Computed values

r2SCAN-D4/SMD//B3LYP-D4 gives HF attack on a SiH₂(GeH₃)-GeH₃ cluster representing SiGe with Si–Ge bond rupture in aqueous medium (associative pathway, 4 additional explicit waters, etchant concentration 1 mol/L) (remark: this method missed its lab check) a Gibbs energy of the reactant complex relative to the separated reactants (25 °C) of 27.1 kJ/mol, a Gibbs energy of the first transition state relative to the separated reactants (Si-F forms and 2 H transfers, 25 °C) of 67.9 kJ/mol, a Gibbs energy of the first intermediate relative to the separated reactants (adduct, 25 °C) of 64.9 kJ/mol and a Gibbs energy of the product complex relative to the separated reactants (25 °C) of -25.9 kJ/mol.

r²SCAN gives an O atom (bonded to 2 In and 2 Zn; to 3 In and 1 Zn without the defect; 2.25 Å from the defect) at an O vacancy holding one H (charge +1; as H on metal; the missing O was bonded to 1 In and 3 Zn; nearest metals Zn at 1.7 Å, Zn at 2.0 Å, Zn at 2.3 Å, In at 2.8 Å and In at 3.1 Å) in a-InZnO (In:Zn = 1:2) (remark: such values missed their lab check; a learned potential made the glass; includes a lasting rearrangement of the glass; the sign means little, as η is near 1) a quadrupole coupling C_Q of ¹⁷O of -2.33 MHz and a field-gradient asymmetry η of 0.92.

HSE06 on r2SCAN geometries predicts that an In atom (bonded to 5 O; 2.83 Å from the defect) at interstitial H (charge +1; as a hydroxyl; nearest metals Zn at 2.3 Å, In at 2.5 Å, In at 2.5 Å, In at 2.7 Å and In at 2.8 Å) in amorphous In-Zn oxide (In:Zn = 1:3) (remark: such values missed their lab check, which had only other elements; a learned potential made the glass) has a quadrupole coupling C_Q of ¹¹⁵In of 72 MHz.

binary-encounter-Bethe (BEB) theory on G0W0 levels//ωB97X-D3(BJ) gives gaseous Hf(OMe)4(NMe3) (name: tetramethoxo(trimethylamine)hafnium) (remark: not checked against measurements) a total electron-impact ionization cross section at 70 eV of 36.5 Å², a total electron-impact ionization cross section at 100 eV of 36.0 Å², a total electron-impact ionization cross section at 200 eV of 29.2 Å², a total electron-impact ionization cross section at 500 eV of 17.4 Å² and a total electron-impact ionization cross section at 1000 eV of 10.6 Å².

r2SCAN+rVV10 predicts that interstitial Cl in Ge4SeS3 [P-1] (an ordered alloy) has a distance from the Cl atom to its nearest neighbour, Ge (charge +1) of 2.13 Å and a distance from the Cl atom to its nearest neighbour, Ge (charge -1) of 2.23 Å.

HSE predicts that Fe on Al's site in rhombohedral LaAlO3 [R-3c] (remark: may be too deep; this method missed its lab check on levels) has an emission width at 300 K (hole capture at charge -1) of 0.69 eV.

B3LYP-D4/C-PCM predicts that the second transition state of F⁻ attack on the HfO₂ model cluster Hf(OH)₃-OHf(OH)₃ in aqueous solution (Hf–O cleavage pathway) (4 further explicit waters, etchant at 1 mol/L, a path on which the metal first binds the new group; at this point: Hf-O breaks) has a Hf-O distance (bond to the leaving group) of 2.944 Å and a magnitude of the imaginary frequency of 59 cm-1.

DD-PBE0 on HSE06 geometries gives a W interstitial defect in hexagonal GaN (charge +1, spin 1/2, about Cs symmetry, nucleus: Ga with 4 N at 1.89 to 1.98 Å and 1 W at 2.57 Å, 2.57 Å from the atom with the most spin) (remark: the isotropic part lacks core polarization) an isotropic ⁶⁹Ga hyperfine coupling a of -31.7 MHz and an axial ⁶⁹Ga hyperfine coupling b (A∥ = a + 2b) of 2.78 MHz.

ωB97M-V//ωB97X-D3(BJ) gives the gas-phase protolysis Ru(acac)3 + HCl → Ru(acac)2Cl + Hacac (Hacac: acetylacetone (enol), acac: acetylacetonate) a Eckart tunneling factor at the highest transition state (100 °C) of 1, a Eckart tunneling factor at the highest transition state (200 °C) of 1, a Eckart tunneling factor at the highest transition state (300 °C) of 1 and a Eckart tunneling factor at the highest transition state (400 °C) of 1.

PBEsol on HSE06 geometries gives a F dopant on an O site complexed with a F dopant on an O site in C-type Y₂O₃ (charge -1, spin 1/2, about C1 symmetry, nucleus: F with 4 Y at 2.33 to 2.42 Å, 1 F at 2.49 Å and 4 O at 2.58 to 2.65 Å, part of the defect, 4.5 Å from the atom with the most spin) (remark: in a test radical the isotropic part was over 25% off the all-electron value) an isotropic ¹⁹F hyperfine coupling a of -0.10 MHz and an axial ¹⁹F hyperfine coupling b (A∥ = a + 2b) of 0.34 MHz.

rev-vdW-DF2//r2SCAN+rVV10 gives the reaction In(CH3)2* + H* → InCH3* + CH4(g) (elimination from an adsorbed fragment; the group's CH3 leaves with the other site's H) at two bonded surface atoms (In-H and N-In(CH3)2) on otherwise clean (101̄0)-oriented InN surface (1.61 nm² supercell) (remark: not checked against measurements; the initial surface has a lower form; the surface rearranged as it relaxed) a reaction energy (to the separated products) of -0.23 eV and a reaction energy (to the adsorbed products, before desorption) of -0.42 eV.

HSE06 + transition-state theory with a kT/h prefactor predicts that a regular O atom near the interface of Al2O3 on cation-terminated In0.5Ga0.5As(001) (1.5 Å into the amorphous Al2O3 from interface 2, the lower cation-terminated (001) face of In0.5Ga0.5As against Al2O3, total charge +1, reaction: H in a bond of the channel → H on the interface's O) (remark: one path at one site in one model; the bonds that change differ from those named; the products have a lower arrangement; not checked against measurements) has a log10 of the zero-point-corrected reverse rate per second (at 125 °C) of -6.6 and a log10 of the zero-point-corrected reverse rate per second (at 400 °C) of 1.6.

PBEsol ΔSCF on r2SCAN+rVV10 geometries predicts that a C atom (bonded to 3 H and N; C-N 1.46 Å) of intact adsorbed Sn(NMe2)4 on clean monoclinic HfO₂(1̄11) slab (coverage = 0.76/nm2) (remark: its lab check passed, but had no case like this) has a core-level C 1s binding energy (from the vacuum level of the adsorbate-free surface, calibrated to one measured line) of 290.78 eV.

r²SCAN predicts that an O vacancy with 2 N in place of 2 O beside it near the interface of amorphous SiO₂ on amorphous InGaZnO₄ (0.3 Å into the a-SiO₂ from interface 1) (remark: one site in one model; one charge is only metastable; the same calculation in HSE06 missed its lab check) has a transition level above valence band of amorphous InGaZnO4 (-1/-2) of 1.71 eV.

rev-vdW-DF2 gives the band of the O-C stretch of CH3 bonded to O (mixed with the Hf-O stretch of O bonded to C and Hf; the highest in wavenumber of 3 such; one mode per cell) at the reacting site before the step O-Hf(OMe)3* + H2S → O-Hf(OMe)2(SH)* + MeOH (earlier: Hf(OMe)4 monomer binds at O-H and loses OMe as MeOH) on α-cristobalite SiO₂(101) surface with 4.9 single silanol groups per nm² (1.6 nm² surface cell) a mean length of the stretching bonds of 1.405 Å.

GGA-PBEsol predicts that the band of the O-H stretch of OH bonded to Ga and In (one mode per cell) at the reacting site after the step O-H* + O-SiH2(NHtBu)* → (O)2SiH2* + tBuNH2 (earlier: SiH2(NHtBu)2 binds at O-H and loses NHtBu as tBuNH2) on amorphous InGaZnO₄ with 6.9 OH/nm² (1.2 nm² surface cell) (remark: not checked against measurements; one small patch, and a learned potential made the glass; the product may have lower forms; rough, from few k-points) has an infrared intensity (per cell, summed over both in-plane directions) of 45 km/mol.